First-principles data

According to r²SCAN, a (101) slab of tetragonal Co5Fe11 [P4/mmm] has a surface energy γ of 2.68 J/m².

According to r²SCAN, the (010) surface of Hf5Sn2 [Cmcm] has a surface energy γ of 1.14 J/m².